{"compound": "Zr3TiNb4O12N4", "space_group": "P1, #1", "method": "HSE06", "static k value": 34}
{"compound": "Cs3P7", "space_group": "R3, #146", "method": "r²SCAN+rVV10", "net magnetization [μB/atom]": 0.0}
{"compound": "ZnTe", "system": "(110) face", "method": "r²SCAN+rVV10", "surface energy per unit area [J/m2]": 0.4, "expt.": "surface energy = 0.56 J/m² ((110) face, fracture energy, fracture experiments)"}
{"compound": "TaF3", "space_group": "Pm-3m, #221", "method": "LDA", "cell volume per atom [A^3/atom]": 16}
{"compound": "Na2LiMgB6C6", "space_group": "Cm, #8", "method": "r2SCAN", "modulus of rigidity [GPa]": 78, "modulus of elasticity [GPa]": 196}
{"compound": "ZnAl2TiN4", "space_group": "Pc, #7", "method": "DD-r²SCANH with spin-orbit coupling", "E_g^dir − E_g (DD-r2SCANH) [eV]": 0.34}
{"compound": "Cs4NiPdSbP3", "space_group": "Amm2, #38", "system": "temperature: 300", "method": "Boltzmann equation in r²SCAN", "average lattice thermal conductivity at 300 K (r2SCAN) [W/(m·K)]": 0.28, "lattice thermal conductivity along the least conductive direction at 300 K (BTE, r2SCAN) [W/(m·K)]": 0.19, "κ_ph anisotropy ratio (max/min, 300 K, r2SCAN-BTE)": 1.80, "mean relative phonon linewidth at 300 K (BTE, r2SCAN) [%]": 5.98, "wave-like tunneling fraction of the lattice thermal conductivity at 300 K from the Boltzmann transport equation with r2SCAN [%]": 42.52}
{"compound": "DyTaB4", "space_group": "P6/mmm, #191", "method": "r2SCAN", "cell volume per atom [A^3/atom]": 10}
{"compound": "Sr3SnI2", "space_group": "Fddd, #70", "method": "Boltzmann equation in r²SCAN+rVV10", "wave-like tunneling fraction of the lattice thermal conductivity at 300 K from the Boltzmann transport equation with r2SCAN [%]": 25.05, "κ_ph anisotropy ratio (max/min, 300 K, r2SCAN-BTE)": 1.06, "lattice thermal conductivity along the least conductive direction at 300 K (BTE, r2SCAN) [W/(m·K)]": 0.55, "mean relative phonon linewidth at 300 K (BTE, r2SCAN) [%]": 4.06, "BTE-calculated mean phonon thermal conductivity κ_ph at 300 K using the r²SCAN functional [W/(m·K)]": 0.57}
{"compound": "IrAlSi", "space_group": "Aea2, #41", "method": "an optimally tuned hybrid (PBE-based, with a spin-orbit correction)", "calculated direct–fundamental bandgap difference (optimally tuned hybrid functional) [eV]": 0.09}
{"compound": "Mg2CdZnSb8", "space_group": "C222, #21", "system": "temperature: 300", "method": "Boltzmann equation in PET-MAD, on a structure that the potential relaxed and DFT didn't", "directionally averaged lattice contribution to the thermal conductivity at 300 K (MLFF + BTE) [W/(m·K)]": 1.83, "largest principal value of the lattice thermal conductivity tensor at 300 K (machine learning interatomic potential, phonon BTE) [W/(m·K)]": 2.09, "κ_L along the lowest-κ direction at 300 K (MLIP, BTE) [W/(m·K)]": 1.42, "lattice thermal conductivity anisotropy ratio κ_max/κ_min at 300 K (BTE, machine-learned potential)": 1.47, "average lattice thermal conductivity without isotope scattering at 300 K from the Boltzmann transport equation with a machine-learned interatomic potential [W/(m·K)]": 1.85, "MLIP-predicted mean relative line width of the phonon modes at 300 K from the Peierls-Boltzmann equation [%]": 1.54}
{"compound": "ErHS", "space_group": "P-6m2, #187", "method": "r2SCAN", "cell volume per atom [A^3/atom]": 15}